Simulation summary

rev-vdW-DF2 predicts that the loss of one H atom from adsorbed CH<sub>2</sub>NH<sub>2</sub> to the Pt(111) surface, leaving CH<sub>2</sub>NH* and H* (remark: this method missed its lab check) has an activation energy (E<sub>a</sub>) relative to the adsorbed reactant state of 1.27 eV.

rev-vdW-DF2 gives the reaction AlH(N(CH3)2)2* → Al(N(CH3)2)2* + H* on Al/Ru-terminated RuAl(110) (remark: this method missed its lab check; the top lies below the separated reactants or products) an activation energy (E<sub>a</sub>) relative to the adsorbed reactant state of 0.13 eV and an E<sub>a</sub>,app (from the gas-phase reactant) of -3.35 eV.

optB88-vdW//rev-vdW-DF2 predicts that the loss of one O atom from adsorbed CHC(O)CC(O)O to the Ir(100) surface, leaving CHC(O)CCO* and O* (remark: the same calculation in rev-vdW-DF2 missed its lab check) has an activation energy (E<sub>a</sub>) relative to the adsorbed reactant state of 0.59 eV.

rev-vdW-DF2 gives Rh(hfac)(CO)<sub>2</sub>* → Rh(CF<sub>3</sub>C(O)CC(CF<sub>3</sub>)O)(CO)<sub>2</sub>* + H* on Rh(211) with 5.6 CO nm⁻² preadsorbed (1.78 nm² cell, hfac: hexafluoroacetylacetonate) (remark: this method missed its lab check on clean surfaces' barriers) an activation energy (E<sub>a</sub>) relative to the adsorbed reactant state of 0.98 eV and an E<sub>a</sub>,app (from the gas-phase reactant) of -1.50 eV.